Simulation summary

Ti-Al compound TiAl$_{3}$ (I4/mmm, #139), In impurity, chemical-potential range limited by precipitation of the pure elements or by vacancies forming spontaneously, without other compounds as competing phases | RPBE on r2SCAN geometries (remark: the same calculation in r2SCAN missed its lab check; this route is in doubt) | equilibrium activation energy of diffusion by Al vacancies, from its most stable site (Ti-rich) 2.40 eV | equilibrium activation energy of diffusion by Al vacancies, from its most stable site (Al-rich) 2.92 eV
Al-Sc compound Al$_{3}$Sc (Pm$\bar{3}$m, #221), Ag impurity, chemical-potential range limited by precipitation of the pure elements or by vacancies forming spontaneously, without other compounds as competing phases | PBEsol on r2SCAN geometries (remark: the same calculation in r2SCAN missed its lab check) | equilibrium activation energy of diffusion by Al vacancies, from its most stable site (Al-rich) 2.74 eV | equilibrium activation energy of diffusion by Al vacancies, from its most stable site (Sc-rich) 2.11 eV